Computed values

formula, symmetry, system, method, volume [Å³/atom]
monoclinic C2H6Hg2O6S2, "C2/c, No. 15", P = 6 GPa, MACE-MPA-0+D3(BJ) (machine-learned potential), 11.0
orthorhombic Mo2NiCuAl4, "Amm2, No. 38", -, PET-OMat-S (machine-learned potential), 14.0